Compound	Space group	System	Functional	Remark	Result	experiment
orthorhombic NiGe₂	Cmce, orthorhombic	under biaxial strain of -1% in the (010) plane	DFT-r2SCAN	-	density of states within about 0.4 eV of the Fermi energy 0.347 states/eV per atom; mean in-plane normal stress in the tension-positive convention -2.342 GPa	-
trigonal NiPt₂Ti₃Ge₃	P3m1, trigonal	-	DFT-HSE06	-	formation energy -0.9 eV/atom	-
tetragonal MnNb₈	I4/mmm, tetragonal	-	DFT-r2SCAN	-	density of states within about 0.2 eV of the Fermi energy 1.144 states/eV per atom	-
tetragonal Sn₄Ir₅Hf	P4/mmm, tetragonal	-	DFT-PBEsol	-	formation energy -0.2 eV/atom	-
monoclinic Cu₇AgO₄	C2/m, monoclinic	-	PBEsol0	-	computed band gap Eg 2.6 eV	-
hexagonal PbS	P6₃mc, hexagonal	-	DFT-HSE06	-	computed smallest direct gap 0.867 eV	PbS (rocksalt, Fm-3m): smallest direct gap 0.41 eV (300 K)
Sn5STe4	R-3m	+2% biaxial strain in the (10-10) plane	DFT-PBEsol	-	strain energy 5.347 meV per atom; mean in-plane normal stress in the tension-positive convention 1.452 GPa	-
trigonal SnTlSbBr₆	P312, trigonal	-	DFT-PBEsol	doubtful	me* 0.50 m_0	-
tetragonal Al₅CoTa	P4/mmm, tetragonal	-	PET-OMat-S (machine-learned potential)	-	polycrystalline shear modulus in the Voigt-Reuss-Hill approximation 69.10 GPa; VRH Young's modulus 173.3 GPa; elastic modulus C11 198.7 GPa; elastic modulus C12 70.30 GPa; elastic modulus C13 73.56 GPa; elastic modulus C33 229.0 GPa	-
1T-Nb₂CS₂	-	-	optB86b-vdW	-	density of states within about 0.2 eV of the Fermi energy 0.299 states/eV per atom	-
trigonal Ga₂ZnGeO₆	P-3m1, trigonal	-	rev-vdW-DF2	-	polycrystalline shear modulus in the Voigt-Reuss-Hill approximation 41.80 GPa; VRH Young's modulus 107.2 GPa; elastic modulus C11 244.1 GPa; elastic modulus C12 111.0 GPa; elastic modulus C13 35.49 GPa; elastic modulus C33 67.53 GPa	-
Ta3NbMo2	P4/mmm	-	DFT-r2SCAN	-	mean atomic volume 17 Å³/atom	-
tetragonal MnZn₄Se₄Te	I-4, tetragonal	-	DFT-HSE06	-	formation energy -0.8 eV/atom	-
monoclinic SrGe₂I₆	C2/m, monoclinic	under biaxial strain of +1% in the (001) plane	rev-vdW-DF2	-	computed band gap Eg 2.2 eV	-
tetragonal ordered ZrSi₀.₅Ge₀.₅O₄	I-4m2, tetragonal	-	DFT-r2SCAN	-	mean atomic volume 11 Å³/atom	-
rhombohedral PbSi₇C₃Ge₅	R3m, rhombohedral	12 GPa	PET-MAD-S 1.6 (machine-learned potential)	-	mean atomic volume 16 Å³/atom	-
orthorhombic HfZnCuLiS₄	P222, orthorhombic	-2% [010] uniaxial strain	DFT-r2SCAN	doubtful	reciprocal of the direction-averaged inverse hole effective mass 1.551 m_0	-
ScSb3Se6	R3m	R3m order with 17% unlike pairs	rev-vdW-DF2	-	mean atomic volume 26 Å³/atom	-
monoclinic Sb₂STe₂	P2/m, monoclinic	-2% [010] uniaxial strain	PET-MAD-S 1.6+D3(BJ) (machine-learned potential)	-	mean atomic volume 30 Å³/atom	-
orthorhombic HNiO₂	Pmn2₁, orthorhombic	-	r²SCAN+rVV10	-	power reflection coefficient at 589 nm 17.47 %; 589 nm refractive index 2.334; imaginary refractive index (589 nm) 0.442; 193 nm refractive index 1.165; imaginary refractive index (193 nm) 1.033	-
PdCu4	P42/m	+2.4% biaxial strain in the (001) plane	MEAM (force field)	-	strain energy 4.815 meV per atom; mean in-plane normal stress in the tension-positive convention 2.546 GPa	-
Li2SnGeSe4	I-42m	-	DFT-PBEsol	-	mean atomic volume 23 Å³/atom	-
monoclinic VNb₂TaO₁₀	Cm, monoclinic	-	DFT-r2SCAN	-	reciprocal of the direction-averaged inverse hole effective mass 2.486 m_0	-
orthorhombic PdHf₂C	Cmcm, orthorhombic	-	DFT-r2SCAN	-	mean atomic volume 15 Å³/atom	-